Calculated properties

Within HSE06 (partly with r²SCAN force constants) + T-matrix and Boltzmann transport, a Ba-on-Zn substitution (BaZn) in wurtzite ZnO [P6_3mc] (electrically neutral, 1x10^20 defects/cc) (remark: the same calculation in r2SCAN missed its lab check; the longest shear waves are probably too slow) is found to have a mean phonon-defect scattering rate τ⁻¹ at a frequency of 0.5 THz of 0.13 ns⁻¹ and a mean phonon-defect scattering rate τ⁻¹ at a frequency of 1 THz of 4.0 ns⁻¹.